Simulation summary

- GaGeO3 (space group P-31m): r2SCAN, from the elastic constants longitudinal sound speed of a polycrystal 6.60 km/s, shear sound speed of a polycrystal 3.53 km/s, Debye temperature from the elastic constants 495 K
- chalcopyrite MgSiAs2 (space group I-42d): r2SCAN, from the elastic constants longitudinal sound speed of a polycrystal 5.50 km/s, shear sound speed of a polycrystal 3.00 km/s, Debye temperature from the elastic constants 345 K